Simulation summary

Within HSE06, Si on B's site in BN (F-43m) (charge 0, spin 1/2, about C3v symmetry, nucleus: N with 4 B at 1.57 Å, 4.67 Å from the atom with the most spin) (remark: this charge is never the stable one; the cell is far too small for this state) is found to have an isotropic hyperfine parameter A_iso of ¹⁴N of 13.9 MHz, a ¹⁴N dipolar HFCC A_dip (A∥ = A_iso + 2A_dip) of 0.02 MHz, a ¹⁴N NQCC of -0.04 MHz, a net unpaired spin inside the atomic Voronoi polyhedron of 0.004 electrons and a l = 0 projected spin population in the atom's PAW sphere of 0.004 electrons.
F on the N site adjacent to Li on the Ga site in wurtzite gallium nitride (P63mc, no. 186) (charge +1, spin 1/2, about Cs symmetry, nucleus: N with 3 Ga at 1.94 to 1.95 Å and 1 Li at 2.37 Å, with the most spin) was studied in r2SCAN on HSE06 geometries (remark: in a test radical the isotropic part was over 25% off the all-electron value), where its isotropic hyperfine parameter A_iso of ¹⁴N equals 46.2 MHz and its ¹⁴N dipolar HFCC A_dip (A∥ = A_iso + 2A_dip) equals 31.9 MHz.